formula, space group, system, functional, result, experimental value
BiSbSTe2, -, "two-dimensional crystal, bilayer, parallel stacking, Te over Sb", r2SCAN+D3(BJ), lattice constant a 4.192 Å; mean distance to the nearest neighbour 2.924 Å; height between the outermost atoms 17.46 Å; spacing of the two layers' centres 10.26 Å, -
gallium mononitride, -, -, PBE, lattice constant a 3.218 Å; lattice constant c 5.242 Å; density 5.916 g/cm³; mean distance to the nearest neighbour 1.967 Å; mean distance from Ga to its 4 nearest neighbours 1.969 Å, "a = 3.19, c = 5.189 Å (wurtzite, 298 K), density = 6.15 g/cm³ (wurtzite, 300 K)"
gold, -, -, PBEsol, lattice constant a 4.081 Å; density 19.25 g/cm³; mean distance to the nearest neighbour 2.885 Å; mean distance from Au to its 12 nearest neighbours 2.885 Å, "a = 4.08 Å (fcc), density = 19.3 g/cm³ (native gold)"
indium(II) selenide, -, "two-dimensional crystal, 180°-twisted bilayer, Se-on-Se stacking", PBE+D3(BJ), lattice constant a 4.010 Å; mean distance to the nearest neighbour 2.655 Å; height between the outermost atoms 14.47 Å; spacing of the two layers' centres 9.086 Å, -
InBiPBr, -, "two-dimensional crystal, 2L, θ = 180°, Bi atop P", PBE+D3(BJ), lattice constant a 3.988 Å; mean distance to the nearest neighbour 2.836 Å; height between the outermost atoms 13.08 Å; spacing of the two layers' centres 8.001 Å, -
rhombohedral trinickel disulphide, -, -, PBEsol, lattice constant a 5.637 Å; lattice constant c 7.002 Å; density 6.209 g/cm³; mean distance to the nearest neighbour 2.217 Å; mean distance from S to its 6 nearest neighbours 2.234 Å, "a = 5.74, c = 7.14 Å (heazlewoodite), density = 5.87 g/cm³"
HfSTe, -, "two-dimensional crystal, bilayer, parallel stacking, Te over Hf", PBE+D3(BJ), lattice constant a 3.747 Å; mean distance to the nearest neighbour 2.649 Å; height between the outermost atoms 9.596 Å; spacing of the two layers' centres 6.370 Å, -
AlSb, F-43m, -, PBE, lattice constant a 6.232 Å; density 4.082 g/cm³; mean distance to the nearest neighbour 2.698 Å; mean distance from Sb to its 4 nearest neighbours 2.698 Å, "a = 6.136 Å (sphalerite, 298 K), density = 4.18 g/cm³ (solid at its melting point)"
GeSb2STe3, -, "sheet, two layers, turned 180°, Te over Sb", rev-vdW-DF2, lattice constant a 4.156 Å; mean distance to the nearest neighbour 2.911 Å; height between the outermost atoms 24.41 Å; spacing of the two layers' centres 13.76 Å, -
MoSeTe, -, "sheet, two layers, parallel, Se over Te", PBE+D3(BJ), lattice constant a 3.389 Å; mean distance to the nearest neighbour 2.599 Å; height between the outermost atoms 10.79 Å; spacing of the two layers' centres 7.290 Å, -
InGaTe2, -, "two-dimensional crystal, 2L, θ = 180°, Te atop In", PBE+D3(BJ), lattice constant a 4.188 Å; mean distance to the nearest neighbour 2.697 Å; height between the outermost atoms 13.94 Å; spacing of the two layers' centres 8.609 Å, -
WMoS4, P-6m2, -, PBE+D3(BJ), lattice constant a 3.151 Å; lattice constant c 12.10 Å; density 6.512 g/cm³; mean distance to the nearest neighbour 2.403 Å; mean distance from S to its 3 nearest neighbours 2.403 Å, -